Task: estimate the r²SCAN result for a Zn atom (with a share of the trapped electrons; neighbours O at 1.89, 1.93 and 2.18 Å; nearest metal Ga at 2.40 Å; 4.86 Å from the defect) at interstitial H (charge -1; as a hydroxyl; nearest metals Zn at 2.4 Å, Ga at 2.4 Å, Zn at 2.4 Å, Zn at 2.6 Å and Ga at 3.2 Å) in amorphous Ga-Zn oxide (Ga:Zn = 1:1) (remark: a learned potential made the glass; metals trap two of the electrons; includes a lasting rearrangement of the glass).
Answer: gain of s electrons in the atom's sphere (relative to the same atom without the defect) 0.08